CsZn4P3 [P4/mmm], Se substituting for P (8-fold site), 1 in 12; DFT-LDA (remark: doubtful: it includes the strain energy of another functional's geometry); substitution energy 0.0 eV
Cu2 O5 Sr3(010) surface [Immm], 5.9 Å film; GAM (remark: doubtful: it includes the strain energy of another functional's geometry); surface energy 0.8 J/m²
C1 Ca1 F1 O3 Rb1(11-20) surface [P-6m2], 7.7 Å film; GAM; ionization potential 5.3 eV
Mo2 Nb1 Se8 V1 [Pmm2]; r2SCAN meta-GGA (remark: doubtful: it includes the strain energy of another functional's geometry); formation energy -0.8 eV per atom
ordered In0.2Al0.8As0.6Sb0.4(010) surface [Cm], 6.3 Å film; BLYP+D3 (remark: doubtful: it includes the strain energy of another functional's geometry); surface energy 0.8 J/m²
Co2 Cu1 Sn4(10-11) surface [R-3m], 10.5 Å film; HSE06 hybrid DFT; calculated band gap 0.0 eV
ordered MoSSe0.5Te0.5, substitutional As on the S site (As_S) (site 2 of 2) in a sheet, 25% As; HSE06 hybrid DFT (remark: doubtful); work function 5.4 eV
Ga6PAs5 [Pm], Sn substituting for As (site 3 of 5), 1 in 10; GGA-PBEsol (remark: doubtful); net spin moment of the cell 0.345 μB; largest spin moment on one atom 0.071 μB
K4 O4 Th1(010) surface [C2/m], 7.5 Å film; HSEsol+SOC; electron affinity 1.1 eV
mercury(II) selenide (HgSe) [Pmmn]; DFT-LDA (remark: doubtful: it includes the strain energy of another functional's geometry); formation energy -0.1 eV per atom [experimental value: HgSe (sphalerite, F-43m): formation enthalpy -58.6 kJ/mol]
MnRhSb [F-43m], (110) surface, 6.4 Å film; WC; work function 4.4 eV
TiNi4 [I4/m], (110) surface, 11.9 Å film; r2SCAN meta-GGA; mean distance to the nearest neighbour 2.431 Å; distance between the film's outermost nuclei 10.85 Å; shortest distance between two atoms 2.393 Å
NiAs-type CoSb [P63/mmc], (11-20) surface, 7.6 Å film; r2SCAN meta-GGA; work function 4.8 eV
magnesium zirconium trioxide (MgZrO3) [R-3]; HSE06 hybrid DFT; calculated widest gap near the Fermi level 6.307 eV; calculated gap between filled and empty levels 6.307 eV
O6 Se1 Sr2 Zn1 [Fm-3m]; BEEF-vdW; calculated band gap 0.0 eV
Fe5Co3B4 [Cm], neutral Co vacancy (next to 4 B, 4 Co and 7 Fe), 36-atom cell; BEEF-vdW; density of states within about 0.4 eV of the Fermi level 0.763 states/eV per atom; spin polarisation near the Fermi level -31.31 %; net spin moment of the cell 38.71 μB; largest spin moment on one atom 2.407 μB
CaFe2Ni3 [P6/mmm], Na substituting for Ca, 1 in 6; GGA-PBEsol; density of states within about 0.4 eV of the Fermi level 0.774 states/eV per atom; spin polarisation near the Fermi level -56.39 %; net spin moment of the cell 42.54 μB; largest spin moment on one atom 2.736 μB
β-dialuminium titanium pentaoxide, substitutional As on the Al site (As_Al), 1 in 12; r2SCAN meta-GGA; substitution energy 7.1 eV
As1 Au1 K2 S4 [P2_1/m], neutral K vacancy (V_K) (6-fold site), 32-atom cell, from the pure elements; HSE06 hybrid DFT (remark: doubtful: it includes the strain energy of another functional's geometry); formation energy 4.0 eV
Cr1 La1 S3 [Pnma], substitutional Sb on the S site (Sb_S) (next to 2 Cr), 1 in 24; r2SCAN+rVV10 (remark: doubtful: the moment doesn't fit the electron count, so bands are partly filled on this k-mesh); net spin moment of the cell 24.79 μB; largest spin moment on one atom 3.048 μB
Ga3 Mg1 Y4 [P4/mmm], neutral Y-on-Ga antisite (Y_Ga) (site 1 of 3), 32-atom cell; GGA-PBEsol; density of states within about 0.4 eV of the Fermi level 0.828 states/eV per atom
As5 In6 P1 [R3], neutral As vacancy (V_As) (site 3 of 3), 48-atom cell, from the pure elements; HSE06 hybrid DFT (remark: doubtful: it includes the strain energy of another functional's geometry); formation energy 3.2 eV
Al1 Pd2 Pt1(101) surface [I4/mcm], 11.1 Å film; BLYP; work function 4.6 eV
Ba1 Ca1 Ni1(010) surface [P2_1/m], 8.3 Å film; r2SCAN meta-GGA; surface energy 0.5 J/m²